barium palladium tin antimonide (Ba2Pd4SnSb3) (No. 21), Pt substitutional on Pd (site 2 of 3), 1 in every 12 substituted; DFT-LDA (remark: doubtful: it includes the strain energy of another functional's geometry); ΔE_sub 0.06 eV
Ti2TeSe6 (No. 12); r²SCAN+D3(BJ); average interlayer distance d 6.187 Å
intermetallic LaYNi7 (No. 160); r²SCAN; calculated density 8.266 g/cm3; average nearest-neighbor distance ⟨dNN⟩ 2.521 Å; lattice parameter along the a axis 4.945 Å; length of lattice vector c 36.35 Å; mean Y–neighbor distance (16 nearest neighbors) 3.029 Å; mean La–neighbor distance (16 nearest neighbors) 3.041 Å
yttrium cobalt aluminum sulfide (Y3CoAlS7) (No. 173); PBEsol+DMFT; largest long-lived d-shell local moment in the paramagnetic state 0.826 μB; largest equal-time local magnetic moment of any d shell 1.483 μB